Simulation summary

We ran TM on CdBe₃S₃Se (#25) (uniaxial strain ε = -3% along [100]) and found that its theoretical band gap is 2.39 eV. When ilmenite-type zinc metatitanate (#148) (+2.25% strain along [0001], no Poisson relaxation) is calculated with rev-vdW-DF2, the theoretical band gap is 3.04 eV. Experiment gives unstrained ZnTiO3 (R-3) a band gap of 3.1 eV. We ran SCAN on PtGeSi (#216) and found that its theoretical band gap is 0.00 eV. We ran HISS on Sr₃Bi₂Se₆ (#166) (uniaxial strain ε = -1% along [1-100]) and found that its theoretical band gap is 1.49 eV. When AlBAs₂ (#115) (ε_biax = -0.75% in the (001) plane) is calculated with r2SCAN+D3(BJ), the theoretical band gap is 0.83 eV. When Ta2Pd (I4/mmm) is calculated with hybrid DFT (HSE06), the theoretical band gap is 0.00 eV. When ScAlN₂ (#141) (+1.5% equibiaxial strain in (001), other strain components zero) is calculated with PBE0, the theoretical band gap is 2.84 eV. We ran DFT (r2SCAN) on VPtGa (F-43m) (on the lattice of TaPtGa) and found that its theoretical band gap is 0.45 eV.